DFT results

[HSE06 ΔSCF on r2SCAN+rVV10 geometries] (NH2 + H)/AlN(10-10) (one Al-NH2 bond per top Al, one N-H bond per top N), Cl atom (in Cl3Ti; bonded to Ti) of the adsorbed product of the step N-H* + TiCl4 → N-TiCl3* + HCl, at a coverage of 1.08/nm² (remark: not checked against measurements; the product may have lower forms): E_B(Cl 2p3/2) − E_B(Cl 2p3/2, Cl bonded to Ti in TiCl4 gas) = -4.73 eV
[PBEsol on HSE06 geometries] gallium arsenide, Au_Ga center, charge 0, spin 1, about C3v symmetry, nucleus: Au with 4 As at 2.47 to 2.53 Å, part of the defect and with the most spin (remark: transition-metal guests' couplings missed their lab check; the ground state is unsure; sensitive to the k-mesh; the orbital term is left out, and may be large): isotropic hyperfine parameter a for ¹⁹⁷Au = -15.8 MHz, gold-197 anisotropic hf parameter b (A∥ = a + 2b) = -4.52 MHz
[r2SCAN+rVV10] Mn in place of Ti paired with a vacancy of O at the head-to-tail 90° domain wall on (101) in tetragonal PbTiO3, 0 charge state, sites at (0.5, 0.5, 0.5) and (0.5, 0.5, 1) in units of the non-polar reference cell, wall area per defect 89 Å² (remark: not checked against measurements; a lower bound): E_a for domain-wall motion past the defect (overall, easy direction) = 0.111 eV, largest overall uphill energy for the domain wall to get past the defect, harder of the two directions = 0.841 eV, domain-wall motion barrier without the defect, for the same wall area = 0.043 eV
[rev-vdW-DF2] Mo(110) with O occupying threefold hollows at half-monolayer coverage, (2×1), band of the O-H stretch of OH bonded to three Mo (one mode per cell) at the reacting site after the step H2O → OH* + H* (H2O dissociates at a bond to H), cell covering 1.1 square nanometres (remark: the product may have lower forms): mean length of the bonds involved in the stretch = 0.981 Å
[r2SCAN+rVV10] 2-atom Fe cluster supported on α-cristobalite SiO2(101) with a single-silanol density of 4.9 nm⁻², most favorable adsorption geometry found, cluster unreacted with the surface (remark: this method missed its lab check; rests on an intact structure that is metastable against reacting with the surface): energy released per atom when isolated adatoms aggregate into the cluster (positive if exothermic) = 0.62 eV, reaction energy for cluster(N) → cluster(N−1) + isolated adatom, all adsorbed = 1.24 eV, energy per atom above the bulk-metal reference = 3.45 eV, per-atom atomisation energy of the adsorbed cluster into gas-phase atoms, leaving the clean slab = 1.43 eV
[r2SCAN+rVV10//rev-vdW-DF2] atomic H adsorbed on Al/Co-terminated CoAl(110) precovered with 6.6 AlCl per nm², 0.91 nm² cell (remark: the same calculation in rev-vdW-DF2 missed its lab check on clean surfaces; the slab's lower magnetic state isn't used): E_form (ref. H2(g)) = -0.72 eV, adsorption energy relative to that on the clean surface (positive = destabilized) = 0.13 eV
[r2SCAN+rVV10] unsupported w-ZnO(0001) film (P6_3mc, 7 cation layers), 2×2 slab, 2 OH⁻ on the positive face and 2 H⁺ on the negative face, 1 Ca on the Zn sublattice of the middle layers per 36 Å² cell (remark: not checked against measurements; sensitive to the arrangement of H; its sign can depend on which middle layer the dopants took): doping-induced change in the vacuum level difference (positive polar surface minus negative polar surface) = -0.19 eV
[r2SCAN on HSE06 geometries] m-zirconia, V_O-La_Zr complex, charge 0, spin 1/2, on the O site with 3 Zr at a mean 2.09 Å, about C1 symmetry, nucleus: La with 7 O at 2.24 to 3.13 Å, part of the defect, 3.38 Å from the atom with the most spin: integrated spin magnetization in the atom's Voronoi volume = 0.190 electrons
[DD-r2SCAN] 4H-silicon carbide, F_C-C_Si complex, hk configuration, Si(h) and C(k) sites, total magnetic moment 1 μ_B for q = 0 and 0 μ_B for q = -1 (remark: such values missed their lab check): reorganisation energy λ for q = 0, starting at the q = -1 equilibrium geometry = 0.75 eV, Huang–Rhys factor for lattice relaxation after the charge-state change -1 → 0, evaluated in charge state 0 = 12, ħω_eff, charge state q = 0, along the 0/-1 configuration coordinate = 60 meV, reorganisation energy λ for q = -1, starting at the q = 0 equilibrium geometry = 0.42 eV, Huang–Rhys factor for lattice relaxation after the charge-state change 0 → -1, evaluated in charge state -1 = 7.5, ħω_eff, charge state q = -1, along the 0/-1 configuration coordinate = 49 meV
[r2SCAN meta-GGA] added argon atom in amorphous WN, averaged over structural models, ZPE neglected (remark: not checked against measurements; leaves out a cell with no converged saddle; for H in metallic glasses such barriers are mostly above the measured ones; a learned potential made the glass): permeation activation energy E_perm per argon atom, from the gas phase = 9.52 eV
[rev-vdW-DF2] amorphous InGaZnO4 with 6.9 OH per nm², band of the Ga-O stretch of OH bonded to Ga (mixed with the bend of OH bonded to two Zn; the lower in wavenumber of 2 such; 2 modes per cell) at the reacting site before the step O-H* + WF6 → O-WF5* + HF, 1.2 nm² cell (remark: one small patch, and a learned potential made the glass): mean length of the bonds involved in the stretch = 1.840 Å
[HSE06 on r2SCAN geometries] amorphous InGaZnO_x (In/Ga/Zn molar ratio 3/1/1), In atom (bonded to 6 O; 2.91 Å from the defect) (the higher in coupling of 2 such) at interstitial H (charge +1; as a hydroxyl; nearest metals Ga at 2.4 Å, In at 2.6 Å, Ga at 2.6 Å, In at 2.9 Å and In at 2.9 Å) (remark: such values missed their lab check, which had only other elements; a learned potential made the glass): quadrupole coupling constant C_Q of ¹¹⁵In = -198 MHz
[harmonic transition-state theory on r2SCAN+rVV10//rev-vdW-DF2] surface reaction SiBrN(CH3)2* → N(CH3)2* + SiBr* on tetragonal MoSi2(110) (Mo/Si termination) (remark: the same calculation in rev-vdW-DF2 missed its lab check on barriers): log₁₀ of the forward rate constant k_f (s⁻¹) at 200 °C = 3.2, log₁₀ of the forward rate constant k_f (s⁻¹) at 300 °C = 5.0, log₁₀ of the forward rate constant k_f (s⁻¹) at 400 °C = 6.3, log10 of the site-normalized backward rate constant in s⁻¹ at unit coverages, 300 °C = 7.5
[LAK on r2SCAN geometries] amorphous Ga-Zn-O with Ga:Zn = 1:2, Zn atom (neighbours O at 1.91, 1.93, 2.11 and 2.48 Å; nearest metal Ga at 2.87 Å; 1.88 Å from the defect) at an O vacancy (charge +1; the missing O was bonded to 1 Ga and 2 Zn; nearest metals Ga at 1.6 Å, Zn at 1.9 Å, Zn at 2.1 Å, Ga at 2.9 Å and Zn at 3.4 Å) (remark: not checked against measurements; a learned potential made the glass; the isotropic part lacks core polarization; this form is never the stable one in HSE06): A_iso(⁶⁷Zn) = 10.7 MHz, smallest-magnitude ⁶⁷Zn A-tensor principal component = 0.1 MHz, intermediate-magnitude principal value of the ⁶⁷Zn hyperfine tensor = 7.2 MHz, largest-magnitude principal component of the zinc-67 hyperfine interaction = 24.8 MHz
[r2SCAN-D4//ωB97X-D3(BJ)] gaseous Mo(NH2)2Cl2: relative energy of the singlet (triplet taken as zero) = 29.0 kJ/mol
[DFT (PBEsol)] Co substituting for Al at the Σ3 (112)[1-10] symmetric tilt grain boundary in L12 Al3Sc, 0.61 solute atoms per nm² (remark: not checked against measurements): E_seg (best site, relative to the matching site in bulk Al3Sc, negative if bound) = -0.36 eV
[r2SCAN on HSE06 geometries] monoclinic hafnium oxide [P21/c, #14], Ti_Hf-C_O complex, charge +1, spin 1/2, on the O site with 3 Hf at a mean 2.08 Å, about C1 symmetry, nucleus: Ti with 1 C at 1.96 Å and 6 O at 1.99 to 2.23 Å, part of the defect, 1.96 Å from the atom with the most spin (remark: transition-metal guests' couplings missed their lab check; this charge is never the stable one; the orbital term is left out, and may be large; in a test radical the isotropic part was over 25% off the all-electron value): dipolar hyperfine constant T for ⁴⁷Ti (A∥ = a_iso + 2T) = 2.52 MHz
[rev-vdW-DF2] the reaction SiI3OCH(CH3)2* → SiI2OCH(CH3)2* + I* on Si/Ti-terminated Ti5Si3(0001) (remark: not checked against measurements; the program warned about an electronic state; an adsorbate has partly split): reaction energy with each species adsorbed separately = -2.37 eV
[LDA on r2SCAN+rVV10 geometries] a free-standing (101) film of 6 cation layers cut from anatase (I41/amd) TiO2, 2×1 cell, bare, doped with 2 Gd for Ti and 1 O vacancy per 39 Å² cell, dopants in the outermost cation layer (remark: not checked against measurements): solution energy (taking up bixbyite Gd2O3 and giving off rutile TiO2) = 0.680 eV per Gd, change in vacuum-level offset upon doping (face nearer the dopants minus far face) = -1.29 eV
[PBEsol ΔSCF on r2SCAN+rVV10 geometries] bare Cu(100) surface, N atom (in C2H6N; bonded to 2 C, and to 2 Cu of the surface) of the adsorbed product of the step Ti(NMe2)4 → Ti(NMe2)3* + NMe2*, at a coverage of 0.99/nm² (remark: its lab check passed, but had no case like this; the product may have lower forms): N 1s binding energy (referenced to the Fermi level, calibrated to one measured line) = 398.02 eV
[RPBE ΔSCF on r2SCAN+rVV10 geometries] bare Pt(111), Si atom (in SiH; bonded to H, and to 3 Pt of the surface) of reacted SiH4 (split into SiH (on Pt) and 3 × H (on Pt)), coverage 0.94 per nm² (remark: not checked against measurements; other products may be lower): E_B(Si 2p3/2) + Φ(adsorbate-free surface) − E_B(Si 2p3/2 of Si bonded to 4 H in gas-phase SiH4) = -1.87 eV
[ωB97M-V//ωB97X-D3(BJ)] gas-phase dissociative ionization e⁻ + SbMe2Ph → SbMePh⁺ + CH3 + 2 e⁻ (remark: not checked against measurements): thermodynamic threshold (T = 0 K) = 9.54 eV
[HSE06 on r2SCAN geometries] amorphous InGaZnO_x (In/Ga/Zn molar ratio 2/1/2), In atom (with a share of the trapped electrons; neighbours O at 2.17, 2.20 and 2.42 Å; nearest metal Ga at 3.08 Å; 2.93 Å from the defect) at interstitial H (charge -1; as a hydroxyl; nearest metals In at 2.6 Å, In at 2.6 Å, Zn at 2.8 Å, In at 2.9 Å and Zn at 3.1 Å) (remark: such values missed their lab check, which had only other elements; a learned potential made the glass; it may ionize in a larger cell; metals trap two of the electrons, and in HSE06 such forms are almost never as stable as charge +1): quadrupole coupling constant C_Q of ¹¹⁵In = -320 MHz, quadrupolar asymmetry parameter η_Q = 0.65
[ωB97X-D3(BJ)] the transition state of the gas-phase protolysis ReF6 + HCl → ReClF5 + HF, doublet path: length of the breaking Re–F bond = 2.03 Å, MBO(Re–F) for the breaking bond = 0.63, length of the breaking H–Cl bond = 1.42 Å, MBO(H–Cl) for the breaking bond = 0.67, length of the forming Re–Cl bond = 2.58 Å, Mayer bond index for the forming Re-Cl bond = 0.60
[PBEsol with a finer k-mesh on r2SCAN+rVV10 geometries] ZrN/o-ZrO2/ZrN stack in short circuit ((001)-oriented Pca2_1 film, Zr-terminated (111) electrodes), 8 cation layers thick, ZrN (NaCl structure) strained to the film's in-plane lattice, single-domain state, abrupt interfaces, polarization zero at cubic fluorite (remark: the same calculation in r2SCAN+rVV10 missed its lab check; the electrode is strained by up to 6.2%; a band edge is near the Fermi level in r2SCAN+rVV10, so carriers may spill into the film; electrons in the film probably pin an interface's barrier; includes any change in the interface's bonding): change in the interfacial barrier E_C − E_F on ferroelectric switching (P away from minus toward the electrode) = 0.49 eV
[r2SCAN meta-GGA] amorphous In-Ga-O with In:Ga = 1:2, O atom (bonded to 3 In and 1 Ga; 3.28 Å from the defect) at interstitial H (charge +1; as a hydroxyl; nearest metals Ga at 2.3 Å, In at 2.6 Å, In at 2.6 Å, Ga at 2.7 Å and Ga at 2.7 Å) (remark: not checked against measurements; a learned potential made the glass; without the cell's charged background, about 0.2 eV higher per unit of positive charge; with the core hole its sign may differ): initial-state O 1s binding energy relative to the average for oxygen in the defect-free film = -0.06 eV, initial-state contribution to the O 1s binding energy shift, referenced to the same atom with no defect present = 0.10 eV
[harmonic transition-state theory on rev-vdW-DF2] reaction ZrCpCl3* + H* → ZrCpCl2* + HCl* on Si-terminated ZrSi2(021) (axes c < a < b) (remark: this method missed its lab check on barriers; the barrier may be too low, as DFT didn't follow the whole path): log10(k_f/s⁻¹) at 200 °C, per site at unit coverages = -6.9, log10(k_f/s⁻¹) at 300 °C, per site at unit coverages = -3.4, log10(k_f/s⁻¹) at 400 °C, per site at unit coverages = -0.9, log10 of the site-normalized backward rate constant in s⁻¹ at unit coverages, 300 °C = 4.7
[PW6B95-D3(BJ)//ωB97X-D3(BJ)] reactant complex of the gas-phase reaction Hf(CH3O)3Cp + SiH(OSiH3)3 → HfH(CH3O)3 + Si(OSiH3)3(cyclo[CHCHCHCHCH]), singlet; second reactant: a molecular model of a hydride; surface modeled: silica (remark: not checked against measurements): enthalpy change from the free reactants at 298 K = -57.3 kJ/mol
[rev-vdW-DF2] HCHO adsorbed on Ir(111) precovered with 1.9 hfac per nm², 1.61 nm² cell, hfac: hexafluoroacetylacetonate: total net Bader charge summed over the adsorbate atoms = -0.39 e, ΔWF on adsorption = -0.08 eV, highest harmonic vibrational frequency of the adsorbate = 3028 cm-1
[PBE0-D3(BJ)/SMD//B3LYP-D4] Si(OH)3–NHSi(CH3)3 + H2O (aqueous Si–N cleavage assisted by H3PO4, SiCN cluster model), explicit solvation by 3 further H2O, 1 mol dm⁻³ etchant, by an associative mechanism (remark: this method missed its lab check; in ωB97M-V/SMD it lies below a neighboring minimum, so is no barrier from that side): Gibbs free energy of the second transition state (H transfer) relative to the separated reactants at 25 °C = 12.7 kJ/mol
[PBE0-D3(BJ)/SMD//B3LYP-D4] aqueous etching of the Si–O linkage of the cluster Si(OH)3-OC(O)CH3, a model of deposited SiO2, by OH⁻ anions, explicit solvation by 3 further H2O, 1 mol dm⁻³ etchant, by an associative mechanism (remark: this method missed its lab check; the change with temperature is unreliable): per-bond log10 TST rate (rate in s⁻¹) for 1 M etchant at T = 80 °C = 4.6
[r2SCAN meta-GGA] amorphous Ga-Zn-O with Ga:Zn = 2:1, Zn atom (bonded to 5 O; 2.59 Å from the defect) at interstitial H (charge +1; as a hydroxyl; nearest metals Ga at 2.3 Å, Zn at 2.4 Å, Ga at 2.5 Å, Ga at 2.5 Å and Zn at 2.6 Å) (remark: such values missed their lab check; a learned potential made the glass): C_Q (e²qQ/h) of ⁶⁷Zn = 26.0 MHz, quadrupolar asymmetry parameter η_Q = 0.37